Relaxed structures from a DFT study of the reaction Si2H6* → 2 SiH3* on Ni/Si-terminated NiSi(111) precovered with 1.9 Me-amd per nm²

They can include metastable forms and reference structures, such as a clean host or a free molecule. Learned potentials proposed many of the starting structures, and made any amorphous part.

A slab (C12H27N6Ni56Si64), relaxed in rev-vdW-DF2 with the first 68 atoms held:
165
Lattice="12.7812 0 0 -2.3901 12.0786 0 0 0 25" pbc="T T F"
Si 12.391 1.375 6
Si 5.402 4.395 6
Si 11.195 7.415 6
Si 4.207 10.434 6
Ni 7.761 0.351 6.214
Ni 0.773 3.371 6.214
Ni 6.566 6.391 6.214
Ni -0.422 9.41 6.214
Si 2.795 2.331 6.349
Si 8.588 5.351 6.349
Si 1.6 8.37 6.349
Si 7.393 11.39 6.349
Si 8.068 2.721 6.425
Si 1.08 5.741 6.425
Si 6.873 8.76 6.425
Si -0.115 11.78 6.425
Ni 10.09 1.681 6.56
Ni 3.102 4.701 6.56
Ni 8.895 7.721 6.56
Ni 1.907 10.74 6.56
Si 5.46 0.657 6.774
Si 11.253 3.677 6.774
Si 4.265 6.697 6.774
Si 10.058 9.716 6.774
Ni 4.741 2.824 7.511
Ni 10.534 5.844 7.511
Ni 3.546 8.863 7.511
Ni 9.339 11.883 7.511
Ni 1.213 1.257 7.78
Ni 7.007 4.277 7.78
Ni 0.018 7.296 7.78
Ni 5.811 10.316 7.78
Si 7.483 0.404 8.517
Si 0.494 3.424 8.517
Si 6.288 6.443 8.517
Si -0.701 9.463 8.517
Ni 8.646 2.4 8.731
Ni 1.658 5.42 8.731
Ni 7.451 8.439 8.731
Ni 0.463 11.459 8.731
Si 10.668 1.36 8.866
Si 3.16 1.75 8.942
Si 3.68 4.379 8.866
Si 8.953 4.77 8.942
Si 9.473 7.399 8.866
Si 1.965 7.789 8.942
Si 2.485 10.419 8.866
Si 7.758 10.809 8.942
Ni 5.182 0.71 9.077
Ni 10.975 3.73 9.077
Ni 3.987 6.749 9.077
Ni 9.78 9.769 9.077
Si 6.345 2.706 9.291
Si -0.643 5.725 9.291
Si 5.15 8.745 9.291
Si -1.838 11.765 9.291
Ni -0.167 1.853 10.028
Ni 5.627 4.873 10.028
Ni -1.362 7.892 10.028
Ni 4.432 10.912 10.028
Ni 9.087 0.286 10.296
Ni 2.099 3.305 10.296
Ni 7.892 6.325 10.296
Ni 0.903 9.345 10.296
Si 8.368 2.453 11.033
Si 1.38 5.472 11.033
Si 7.173 8.492 11.033
Si 0.185 11.512 11.033
Ni 9.535 4.465 11.249
Ni 2.554 7.49 11.247
Ni 3.738 1.42 11.26
Ni 8.303 10.51 11.285
Si 5.748 0.351 11.422
Si 11.551 3.399 11.411
Si 4.522 6.393 11.406
Si 10.318 9.44 11.405
Si 11.015 0.802 11.459
Si 4.045 3.764 11.462
Si 9.815 6.847 11.485
Si 2.878 9.817 11.47
Ni -2.155 11.801 11.525
Ni 6.076 2.711 11.553
Ni -0.939 5.774 11.602
Ni 4.886 8.755 11.598
Si 7.26 4.721 11.708
Si 0.289 7.726 11.707
Si 1.436 1.717 11.799
Si 6.011 10.804 11.768
Ni 0.712 3.887 12.539
Ni 6.423 6.911 12.58
Ni -0.55 9.928 12.61
Ni 7.635 0.938 12.678
Ni 9.947 2.366 12.841
Ni 1.715 11.287 12.824
Ni 2.963 5.281 12.856
Ni 8.785 8.437 12.915
Si 3.433 1.287 13.647
Ni 11.501 0.439 13.683
Ni 4.583 3.35 13.695
Si 9.167 4.405 13.652
Ni 10.247 6.477 13.73
Si 2.209 7.32 13.652
Ni 3.347 9.381 13.721
Si 7.939 10.454 13.681
Ni 6.856 4.566 13.835
Ni -0.133 7.455 13.831
Si -1.6 11.586 13.767
Ni 5.621 10.764 13.944
Si 3.611 11.78 13.942
Ni 1.089 1.692 14.027
Si 11.898 2.82 14.011
Si -0.653 5.261 13.982
Si 4.887 5.667 14.008
Si 5.558 8.529 14.03
Si 10.811 8.753 14.079
Si 9.273 0.643 14.234
Si 6.589 2.329 14.152
Si 2.367 3.535 14.238
Si 8.015 6.643 14.198
Si 1.027 9.463 14.192
N 4.933 6.427 15.608
C 5.922 7.54 15.727
N 7.3 7.014 15.765
N -1.813 9.355 15.851
N 0.505 9.899 15.915
N 9.06 1.065 16.022
N 6.919 2.069 16.011
H 9.023 8.597 16.063
H 11.097 0.624 16.174
H 5.123 3.129 16.162
H 2.551 10.175 16.227
H 3.284 5.379 16.349
H 3.083 7.144 16.42
C 3.824 6.322 16.537
C -0.733 9.873 16.462
C 9.72 9.239 16.618
C 7.962 1.533 16.651
H 9.233 10.221 16.742
C 1.607 10.426 16.733
C 10.234 0.74 16.847
C 5.8 2.57 16.824
H 8.646 5.783 16.801
H 4.656 8.907 16.849
H 1.559 11.527 16.816
C 5.658 8.458 16.918
H 6.392 9.278 16.892
C 7.679 6.283 16.969
H 6.929 5.508 17.223
H 5.221 1.743 17.27
H 7.711 11.872 17.4
H 10.463 1.553 17.552
H 6.147 3.249 17.618
H 4.17 6.311 17.584
H 9.894 8.783 17.604
H 1.621 9.978 17.738
H 7.793 6.954 17.84
C -0.9 10.48 17.832
H 5.743 7.939 17.888
H -0.276 11.375 17.932
H -1.937 10.776 18.013
C 7.903 1.434 18.157
H 8.577 0.663 18.539
H 6.886 1.191 18.486
H 8.18 2.393 18.626
H -0.604 9.773 18.625
